DFT results

amorphous ternary oxide containing gallium and zinc in a mole ratio of 1 to 5, O atom (bonded to 4 Zn; 3.08 Å from the defect) at an O vacancy holding one H (charge -1; as H on metal; the missing O was bonded to 1 Ga and 3 Zn; nearest metals Zn at 1.6 Å, Zn at 2.2 Å, Zn at 2.2 Å, Ga at 2.3 Å and Zn at 3.3 Å)
functional: HSE06 on r2SCAN geometries
remark: such values missed their lab check; a learned potential made the glass; it may ionize in a larger cell; metals trap two of the electrons, and in HSE06 such forms are almost never as stable as charge +1
oxygen-17 quadrupolar coupling C_Q: 2.21 MHz

(101) surface of α-cristobalite SiO₂ with 4.9 Q³ silanols per nm², reaction O-SiMe(NMe2)2* + H2O → O-SiMe(NMe2)(OH)* + HNMe2 (co-reactant's ligand exchange; following O-H* + SiMe(NMe2)3 → O-SiMe(NMe2)2* + HNMe2; the grafted Si is bonded to one O of the surface), simulation box cross-sectional area: 1.63 nm2
functional: r2SCAN+rVV10
remark: this method missed its lab check on barriers; a higher saddle may lie on the way
ΔE‡ relative to the adsorbed reactants: 0.85 eV
transition state energy ETS referenced to the non-interacting reactants: 0.08 eV
reverse activation energy from an intermediate: 0.08 eV